First-principles data

DFT-PBE run on GaAl2PAs2 [I-4m2], +1% biaxial strain in the (001) plane finished: strain perpendicular to the (001) plane = -0.947 %
PET-OMat-S (machine-learned potential) run on cubic In3GaP4 [P-43m], (001) in-plane biaxial strain of -1% finished: energy relative to the unstrained structure = 1.385 meV/atom, average of the two in-plane principal stresses (tension taken as positive) = -0.919 GPa
BLYP run on tetragonal InCuH2O2 [P-4m2], pressure: 4 GPa (remark: doubtful) finished: average DOS within approximately ±0.2 eV of the Fermi level = 0.115 states/eV per atom
DFT-PBEsol run on BaAl2SnO6 [R32], at 7.5 GPa (remark: doubtful) finished: hole conductivity effective mass (directional harmonic mean) = 0.931 m_0
DFT-PBEsol run on monoclinic Ta3VS10 [Pm], pressure: 5 GPa finished: average DOS within approximately ±0.4 eV of the Fermi level = 0.325 states/eV per atom
TPSS run on delta-titanium nitride finished: average DOS within approximately ±0.2 eV of the Fermi level = 0.418 states/eV per atom, average vF = 7.141 10⁵ m/s
DFT-PBEsol run on NbWS2Se2 [Pm] finished: average DOS within approximately ±0.4 eV of the Fermi level = 0.378 states/eV per atom
PET-OMat-S (machine-learned potential) run on rhombohedral Co7NiSi8 [R3] (remark: without LO-TO splitting) finished: highest Γ-point phonon frequency = 435 cm⁻¹
DFT (LDA) run on TiCl2 [Fm-3m] (remark: doubtful: it includes the strain energy of another functional's geometry) finished: formation energy from the elements = -1.44 eV atom⁻¹ [observed: TiCl2 (P-3m1): formation enthalpy -513.8 kJ/mol, or -1.775 eV/atom (298 K)]
PBE+U run on orthorhombic NaCoCl3 [Cmcm], (001) in-plane biaxial strain of +1.6% finished: calculated bandgap = 1.98 eV
rev-vdW-DF2 run on tetragonal Ti2CTe2 [I4/mmm], using the Hf2CTe2 cell parameters finished: average nearest-neighbor distance ⟨dNN⟩ = 2.486 angstrom, average Ti-site bond length (2 nearest neighbors) = 2.215 angstrom
PBE0 run on trigonal Ga2AlAs2Sb [P3m1] finished: calculated bandgap = 1.05 eV
DFT-PBEsol run on orthorhombic Nb3N5 [Cmcm] finished: hole conductivity effective mass (directional harmonic mean) = 0.551 m_0
SevenNet-0 (machine-learned potential) run on orthorhombic Li2PNO2 [Cmc21] finished: cell volume per atom = 9.9 Å^3/atom
DFT-PBE run on CsCl [Pm-3m], -4.5% biaxial strain in the (110) plane, other dimensions held finished: calculated minimum direct band gap = 5.305 eV [observed: unstrained CsCl (Pm-3m): band gap 8.3 eV]
PBE+U run on cubic NaCr4Co3O12 [Im-3] finished: formation energy from the elements = -1.81 eV atom⁻¹